formula & space group & case & functional & remark & result \\
\hline
amorphous In-Ga mixed oxide with a molar In-to-Ga ratio of 1:1 & - & O atom (neighbours Ga at 1.85 Å (which has 4 O), Ga at 1.88 Å (4 O), Ga at 1.95 Å (4 O)), defect-free, quenched sample 7, 1 eV broadening, energy scale calibrated to ZnO's measured peak & LAK with a full core hole on r2SCAN geometries & such values missed their lab check; a learned potential made the glass & photon energy at which the O K-edge absorption cross section first reaches 0.25 Mb 533.03 eV; centre of gravity of the oxygen K-edge X-ray absorption spectrum over 528–548 eV 538.55 eV; O K-edge XANES peak energy (peak 1 of 3) 534.7 eV; O K-edge absorption peak energy (2nd of 3 peaks) 538.5 eV; position of the 3rd of 3 oxygen K-edge X-ray absorption peaks 545.3 eV \\
calcium fluoride (CaF2) & Fm-3m & fluorine divacancy, in its lowest form at each charge & HSE06 & the supercell may bias an open shell's anisotropy; a doubtful electronic state; not checked against measurements & (0/-1) charge transition level above the VBM at -1.5% hydrostatic volume change 8.601 eV; (0/-1) charge transition level above the VBM at +1.5% hydrostatic volume change 8.495 eV; charge transition level ε(0/-1) relative to the VBM at -2% biaxial strain in the (001) plane, most favorable defect orientation 8.606 eV; charge transition level ε(0/-1) relative to the VBM at +2% biaxial strain in the (001) plane, most favorable defect orientation 8.360 eV; (0/-1) charge transition level above the VBM at -1% strain under uniaxial stress along [110], most favorable defect orientation 8.550 eV; (0/-1) charge transition level above the VBM at +1% strain under uniaxial stress along [110], most favorable defect orientation 8.524 eV \\